clean molybdenum (110) surface, reaction [C6H13S]* + MoO2Cl2 → Cl* + [C6H13S]MoO2Cl* at a full inhibitor layer of hexanethiol (bound by HexSH → C6H13S* + ½ H2; 5.9 per nm²), 1.54 nm² cell, gas at 10 Pa | transition-state theory on r²SCAN+rVV10 (remark: not checked against measurements; from a constrained structure, not a true saddle; other bonds change too; the top may be a constrained point on the way into the layer; with estimated vibrations) | log10 of net reaction events per site per second at 250 °C, disregarding competing reactions: -16.4 | log10 of net reaction events per site per second at 400 °C, disregarding competing reactions: -12.9 | log10 of net reaction events per site per second at 550 °C, disregarding competing reactions: -10.6
Si(100)-(2×1), with one H on each dimer atom, carrying the product of Si-H* + Ru(cymene)(chd) → Si-Ru(cymene)(chd·H)*, reaction Ru(cymene)(chd·H)* + H2 → RuH(cymene)* + chd·H2, 1.18 nm² cell | rev-vdW-DF2//r²SCAN+rVV10 (remark: not checked against measurements; the gaseous product is hardly bound there; the precursor's own reaction is doubtful) | ΔE, separated reactants → adsorbed products: -0.21 eV
chlorinated monoclinic HfO2(-111), with 2.3 terminal Cl and 6.9 bridging Cl per nm², reaction Mo(CO)6 → Mo(CO)5* + CO, 1.31 nm² cell, gas at 10 Pa | transition-state theory on rev-vdW-DF2//r²SCAN+rVV10 (remark: not checked against measurements; includes the strain of a crowded layer) | Arrhenius-form activation energy for release of the gaseous product from the surface at 250 °C: 0.07 eV | log10 of the rate coefficient for desorption of the gaseous product in s⁻¹ at 250 °C: 13.0
bare TiN(100), reaction C2H2N3* + H2 → triazole + H* at a full inhibitor layer of 1,2,4-triazole (bound by triazole → C2H2N3* + ½ H2; 5.6 per nm²), 1.78 nm² cell | optB88-vdW//r²SCAN+rVV10 (remark: r2SCAN+rVV10 missed its lab check on layers' densities and losses; a higher saddle may lie on the way; the top comes before the co-reactant splits) | activation barrier from the adsorbed state: 1.19 eV | ETS relative to the separated reactants: 1.11 eV
clean tungsten (110) surface, reaction Hf(NMe2)4 → Hf(NMe2)3* + NMe2* (Hf(NMe2)4 = tetrakis(dimethylamido)hafnium) at a full inhibitor layer of (dimethylamino)dimethyl(3,3,3-trifluoropropyl)silane (bound by SiMe2(C2H4CF3)(NMe2) → SiC6H13NF3* + CH3*; 1.3 per nm²), 1.48 nm² cell | optB88-vdW//r²SCAN+rVV10 (remark: not checked against measurements; an unconfirmed saddle; the inhibitors move aside, over an unknown barrier) | ETS relative to the separated reactants: -0.25 eV | activation barrier from the adsorbed state: 1.13 eV | transition-state energy difference between the inhibited and uninhibited surfaces (inhibited − uninhibited, each at its best site): 2.71 eV
native-oxide model for ruthenium consisting of a disordered RuO2 layer on Ru(0001) with 3.8 OH per square nanometre, reaction O-H* + HfCpCl3 → O-HfCl3* + CpH (HfCpCl3 = trichloro(cyclopentadienyl)hafnium), 1.57 nm² cell | r²SCAN+rVV10 (remark: a structure isn't fully relaxed; one patch of a glass that a learned potential made) | zero-point energy correction to the transition-state energy relative to the separated reactants: -0.15 eV
amorphous SiO2 surface with an OH density of 4.1 nm⁻², reaction O-H* + MoCl5 → O-MoCl4* + HCl at a full inhibitor layer of (dimethylamino)dimethyl(octyl)silane (bound by SiMe2(nOct)(NMe2) + H* → SiC10H23* + C2H7N; 2.8 per nm²), less one molecule per cell,, 1.45 nm² cell, gas at 10 Pa | transition-state theory on rev-vdW-DF2//r²SCAN+rVV10 (remark: not checked against measurements; one patch of a glass that a learned potential made; the reference layer relaxed to a lower form; the slab has a lower form; with estimated vibrations) | Arrhenius activation energy Ea with the adsorbed state as initial state, T = 400 °C: 0.61 eV | log10 of the rate constant from the adsorbed state in s⁻¹ at 400 °C: 6.1 | lg(k_rev/s⁻¹), T = 400 °C: 9.9 | decadic logarithm of the reaction probability per incident molecule at 400 °C: -7.0
bare Cu(111), reaction Mn(iPr-amd)2 → C16H33MnN4* + H* (by C-H scission; Mn(iPr-amd)2 = bis(N,N'-diisopropylacetamidinato)manganese), 1.48 nm² cell | r²SCAN+rVV10 (remark: crowded by its periodic images) | atoms-in-molecules (AIM) charge of the reacting C atom at the transition state: 0.55 e | atoms-in-molecules (AIM) charge of the reacting H atom at the transition state: -0.23 e
clean ruthenium (0001) surface, reaction RuO4 → RuO3* + O* at a full inhibitor layer of 1-hexyne (bound by BuCCH → C6H9* + ½ H2; 6.3 per nm²), 1.57 nm² cell | optB88-vdW//r²SCAN+rVV10 (remark: not checked against measurements; other bonds change too) | ΔE, separated reactants → adsorbed products: 0.02 eV
bare TaN(100) (cubic, distorted), reaction RuCpEt(CO)2 → C9H9O2Ru* + H* (by C-H scission, with the H going to the surface's N; RuCpEt(CO)2 = dicarbonyl(cyclopentadienyl)(ethyl)ruthenium), 1.54 nm² cell | rev-vdW-DF2//r²SCAN+rVV10 (remark: r2SCAN+rVV10 missed its lab check on barriers; a structure isn't fully relaxed; its electronic state is in doubt; the ideal slab's distortion is peculiar to this cell) | activation barrier from the adsorbed state: 1.59 eV | ETS relative to the separated reactants: -0.94 eV
amorphous Al2O3 with 7.2 OH per nm², reaction O-[C8H11O2Si]* + MoCl5 → O-MoCl4* + [C8H11O2Si]Cl at a full inhibitor layer of trimethoxy(phenyl)silane (bound by SiPh(OMe)3 + H* → SiC8H11O2* + CH4O; 1.8 per nm²), less one molecule per cell,, 1.11 nm² cell | optB88-vdW//r²SCAN+rVV10 (remark: not checked against measurements; an unconfirmed saddle; one patch of a glass that a learned potential made; the slab has a lower form) | ETS relative to the separated reactants: -0.49 eV | activation barrier from the adsorbed state: 1.23 eV
NH2/NH-terminated amorphous Si3N4 (4.3 NH2/nm², 4.3 NH/nm²), tetrakis(dimethylamido)hafnium adsorbed on a full inhibitor layer of 1,2-ethanedithiol (bound by ethanedithiol + NH2* → C2H5S2* + NH3; 3.4 per nm²), 1.16 nm² cell | r²SCAN+rVV10 (remark: not checked against measurements; one patch of a glass that a learned potential made; the reference layer relaxed to a lower form; the slab has a lower form) | molecular ΔE_ads (negative for binding): -0.81 eV